According to r2SCAN+D3(BJ), P substituting for Se (site 4 of 6) in ZrSn4S4Se6 (P3m1) (1 in 18) (remark: doubtful: the moment doesn't fit the electron count, so bands are partly filled on this k-mesh) has a M_tot per cell of 0.750 μB and a maximum atom-resolved spin moment of 0.182 μB.

At the DFT-HSE06 level, åkermanite-type Sr₂CuSi₂O₇ shows a calculated widest gap in the density of states around EF of 3.704 eV, a calculated HOMO-LUMO gap of 3.704 eV and a maximum atom-resolved spin moment of 0.789 μB.

According to DFT-PBEsol, tetragonal CsAgCdTe₂ (I-4m2, #119) has an effective mass of electrons of 0.14 mₑ.

According to DFT-HSE06, a (110)-oriented tetragonal Pd₄CuAl₃ surface (P4/mmm, #123) (film 8.6 angstroms in thickness) has a calculated electronic band gap of 0.00 eV.

According to SCAN+rVV10, a (111)-oriented cubic PuRh₃ surface (Pm-3m, #221) (film 4.5 angstroms in thickness) has an electron work function of 4.04 eV.

According to DFT (LDA), BaIrPtS5O (P1) (remark: doubtful: it includes the strain energy of another functional's geometry) has a formation energy of -0.92 eV per atom.

According to rMS-RPBEl, a (110)-oriented monoclinic In₂Te surface (C2/m, #12) (film 12.4 angstroms in thickness) (remark: doubtful: it includes the strain energy of another functional's geometry) has a surface energy γ of 0.19 J/m2.

At the DFT-r2SCAN level, a (11-20) film of BaTiF₆ (thickness of about 7 Å, with substitution of the outermost F by Cl) shows an E_vac − E_CBM of 5.34 eV.

At the DFT-PBEsol level, a (11-20)-oriented hexagonal RuPt surface (P-6m2, #187) (film 4.1 angstroms in thickness) shows a calculated electronic band gap of 0.00 eV.

At the DFT-r2SCAN level, a (110)-oriented tetragonal Ag₈Ga surface (I4/mmm, #139) (film 12.1 angstroms in thickness) shows an electron work function of 4.13 eV.

According to BEEF-vdW, the (001) surface of HfPd4Au4 (I4/mmm) (5.8 Å film) has a density of states N(E) averaged over approximately EF ± 0.2 eV of 0.570 states/eV per atom.

According to DFT-PBEsol, tetragonal Zn₅S₄Te (I-4, #82) has a formation energy of -0.72 eV per atom.

According to DFT-HSE06, triclinic In₄Al₄AsP₅Sb₂ (P1, #1) has a volume per atom of 25.2 Å³/atom.

At the DFT-PBEsol level, the point defect As(P) (next to 3 Mo and 3 Ta) in hexagonal TaNbMo₄P₆ (P-6m2, #187) (substitution level 1/18) shows a density of states N(E) averaged over approximately EF ± 0.4 eV of 0.434 states/eV per atom.

At the DFT-PBEsol level, the point defect Y(Ca) in orthorhombic CaCu₃O₄ (Cmmm, #65) (substitution level 1/4) (remark: doubtful: the moment doesn't fit the electron count, so bands are partly filled on this k-mesh) shows a density of states N(E) averaged over approximately EF ± 0.4 eV of 0.347 states/eV per atom, a spin polarization around the Fermi energy of -1.10 %, a M_tot per cell of 1.331 μB and a maximum atom-resolved spin moment of 0.195 μB.

According to DFT-HSE06, a (0001)-oriented hexagonal Au₂Bi₃ surface (P6₃/mmc, #194) (film 13.3 angstroms in thickness) has an electron work function of 4.20 eV.

At the HSE06+D3(BJ) level, the point defect Mn(In) in β-InSe (substitution level 1/16) (remark: doubtful: it includes the strain energy of another functional's geometry) shows a ΔE_sub of 0.28 eV.

According to DFT-r2SCAN, the point defect V(Ti)⁰ (next to 5 C and 1 N) in tetragonal TiNbCN (P4mm, #99) (32-atom host supercell, chemical potentials taken from the elemental phases) has a formation enthalpy of 4.67 eV.

According to DFT-HSE06, the point defect P(C) (site 4 of 6) in orthorhombic Nb₂W₃MoC₆ (Pmm2, #25) (doped with 8.33% phosphorus) has a density of states N(E) averaged over approximately EF ± 0.4 eV of 0.323 states/eV per atom.

According to DFT-HSE06, monoclinic InAlSe₂ (C2/c, #15) has a formation energy of -0.79 eV per atom.

At the N12 level, the point defect Ge(C) in monoclinic Mn₂FeGaC (P2/m, #10) (substitution level 1/6) (remark: doubtful: it includes the strain energy of another functional's geometry) shows a ΔE_sub of 2.91 eV.

At the MS1 level, a (11-20)-oriented hexagonal Zr₄RuAlC₂ surface (P-6m2, #187) (film 8.1 angstroms in thickness) shows an electron work function of 3.00 eV.

According to DFT-r2SCAN, the point defect Bi(Nb) in ilmenite-type LiNbO₃ (substitution level 1/8) has a ΔE_sub of 7.85 eV.

At the SevenNet-l3i5 (machine-learned potential) level, a (100)-oriented tetragonal NaAlSe₂ surface (I4/mcm, #140) (film 15.1 angstroms in thickness) shows a surface energy γ of 0.11 J/m2.